Crystal & Space group & System & Method & Remark & Result \\
\hline
beta-Si$_{3}$N$_{4}$ & - & Ge$_\text{Si}$-P$_\text{Si}$ pair, total magnetic moment 1 μB for q = 0 and 0 μB for q = -1, metastable configuration at q = -1 & DD-r2SCAN & one charge is never the lowest (negative U) & mass-weighted structural difference ΔQ = (Σ m$_{i}$ ΔR_i²)^½ between charge states 0 and -1 2.98 amu^½ Å; largest single-atom relaxation between charge states 0 and -1 0.48 Å \\
4H-SiC & P6$_{3}$mc, hexagonal & Al$_\text{Si}$-Vac$_\text{C}$ pair, h site of C, k site of Si, net magnetization 0 μB in the +1 charge state and 1 μB in the 0 charge state, +1 charge state in a metastable structure & HSE06 hybrid DFT & - & mass-weighted structural difference ΔQ = (Σ m$_{i}$ ΔR_i²)^½ between charge states +1 and 0 1.33 amu^½ Å; largest single-atom relaxation between charge states +1 and 0 0.13 Å \\
sapphire (Al$_{2}$O$_{3}$) & - & Mg$_\text{Al}$, spin-polarized, total moment 2 μB at charge state +1 and 1 μB at charge state 0 & DD-r2SCAN & - & mass-weighted structural difference ΔQ = (Σ m$_{i}$ ΔR_i²)^½ between charge states +1 and 0 1.98 amu^½ Å; largest single-atom relaxation between charge states +1 and 0 0.23 Å \\
monoclinic HfO$_{2}$ & - & Y$_\text{Hf}$-H$_\text{i}$ pair, spin-polarized, total moment 0 μB at charge state 0 and 1 μB at charge state -1 & HSE06 hybrid DFT & one charge is never the lowest (negative U) & mass-weighted structural difference ΔQ = (Σ m$_{i}$ ΔR_i²)^½ between charge states 0 and -1 2.34 amu^½ Å; largest single-atom relaxation between charge states 0 and -1 0.19 Å \\
wurtzite AlN & P63mc & W on Al's site, net spin 0 μB at charge +3 and 1 μB at charge +2 & HISS & - & mass-weighted structural difference ΔQ = (Σ m$_{i}$ ΔR_i²)^½ between charge states +3 and +2 1.50 amu^½ Å; largest single-atom relaxation between charge states +3 and +2 0.09 Å \\
wurtzite ZnO & P63mc & Te on O's site, net spin 1 μB at charge +1 and 0 μB at charge 0 & r2SCAN meta-GGA & - & mass-weighted structural difference ΔQ = (Σ m$_{i}$ ΔR_i²)^½ between charge states +1 and 0 2.32 amu^½ Å; largest single-atom relaxation between charge states +1 and 0 0.16 Å \\
tetragonal GeO$_{2}$ & - & Co$_\text{Ge}$, total magnetic moment 2 μB for q = -1 and 3 μB for q = -2, metastable configuration at q = -1 & DD-r2SCAN & a lower electronic state was found & mass-weighted structural difference ΔQ = (Σ m$_{i}$ ΔR_i²)^½ between charge states -1 and -2 1.24 amu^½ Å; largest single-atom relaxation between charge states -1 and -2 0.12 Å \\
Ga vacancy near the interface of SiO$_{2}$ on the polar faces of GaN & - & GaN side of interface 2, the N-face (000$\bar{1}$) of GaN facing SiO$_{2}$, 3.9 Å in, 4 N neighbours & HSE06 hybrid DFT & one site in one model; the defect moves or rebonds away from this site; not converged with the cell's size; an unsure charge correction; this method missed its lab check; includes rebonding & mass-weighted atomic displacement on charge capture or emission, ΔQ (+3/0) 16.3 amu^½ Å \\
ordered Hf$_{0.5}$Zr$_{0.5}$O$_{2}$ & Pc, monoclinic & Ti$_\text{Hf}$, spin-polarized, total moment 1 μB at charge state -1 and 2 μB at charge state -2 & r2SCAN meta-GGA & - & mass-weighted structural difference ΔQ = (Σ m$_{i}$ ΔR_i²)^½ between charge states -1 and -2 1.21 amu^½ Å; largest single-atom relaxation between charge states -1 and -2 0.14 Å \\
m-ZrO$_{2}$ & - & Ba$_\text{Zr}$, spin-polarized, total moment 1 μB at charge state +1 and 0 μB at charge state 0 & r2SCAN meta-GGA & the same atoms are lower as another defect & mass-weighted structural difference ΔQ = (Σ m$_{i}$ ΔR_i²)^½ between charge states +1 and 0 2.39 amu^½ Å; largest single-atom relaxation between charge states +1 and 0 0.29 Å \\
alpha-quartz SiO2 & P3221 & Ge on Si's site next to a vacancy of O, net spin 0 μB at charge +2 and 1 μB at charge +1 & DD-r2SCAN & one charge is never the lowest (negative U); an unsure charge correction & mass-weighted structural difference ΔQ = (Σ m$_{i}$ ΔR_i²)^½ between charge states +2 and +1 6.69 amu^½ Å; largest single-atom relaxation between charge states +2 and +1 0.73 Å \\
rutile tin(IV) oxide & - & Re incorporated on the Sn sublattice, total magnetic moment 2 μB for q = +1 and 3 μB for q = 0 & HISS & - & mass-weighted structural difference ΔQ = (Σ m$_{i}$ ΔR_i²)^½ between charge states +1 and 0 1.36 amu^½ Å; largest single-atom relaxation between charge states +1 and 0 0.10 Å \\
zinc-blende GaSb & F-43m & vacancy of Sb, net spin 1 μB at charge 0 and 0 μB at charge -1 & HISS & one charge is never the lowest (negative U); the same atoms are lower as another defect & mass-weighted structural difference ΔQ = (Σ m$_{i}$ ΔR_i²)^½ between charge states 0 and -1 18.46 amu^½ Å; largest single-atom relaxation between charge states 0 and -1 1.12 Å \\
wurtzite GaN & - & Ta$_\text{i}$, total magnetic moment 1 μB for q = +4 and 0 μB for q = +3, metastable configuration at q = +3 & r2SCAN meta-GGA & the same atoms are lower as another defect & mass-weighted structural difference ΔQ = (Σ m$_{i}$ ΔR_i²)^½ between charge states +4 and +3 7.72 amu^½ Å; largest single-atom relaxation between charge states +4 and +3 0.44 Å \\
S vacancy near the interface of amorphous SiO$_{2}$ on single-layer MoS$_{2}$ & - & in monolayer MoS$_{2}$, 1.5 Å from interface 2, coordinated by 3 Mo & HSE06+D3(BJ) & one site in one model; a nearby site is lower; the defect moves or rebonds away from this site; includes a wider rearrangement of the stack; not converged with the cell's size; a broken-symmetry spin state; this method missed its lab check & mass-weighted atomic displacement on charge capture or emission, ΔQ (0/-1) 3.6 amu^½ Å \\
zircon-type HfSiO$_{4}$ & - & Cu$_\text{Hf}$, spin-polarized, total moment 4 μB at charge state +1 and 3 μB at charge state 0 & DD-r2SCAN & the same atoms are lower as another defect; the spin is unsure & mass-weighted structural difference ΔQ = (Σ m$_{i}$ ΔR_i²)^½ between charge states +1 and 0 3.36 amu^½ Å; largest single-atom relaxation between charge states +1 and 0 0.24 Å \\